Within DD-r2SCAN, the B_{C}–N_{C} complex in β-CSi (in its lowest form at each charge) (remark: not checked against measurements) is found to have a relaxation volume (charge 0) of 2.2 Å³, a slope of the formation energy with tensile biaxial strain in the (001) plane (charge 0, minimum over orientations) of -47 meV/%, a slope of the formation energy with tensile biaxial strain in the (001) plane (charge 0, maximum over orientations) of -38 meV/%, a slope of the formation energy with tensile strain under uniaxial stress along [110] (charge 0, minimum over orientations) of -26 meV/% and a slope of the formation energy with tensile strain under uniaxial stress along [110] (charge 0, maximum over orientations) of -19 meV/%.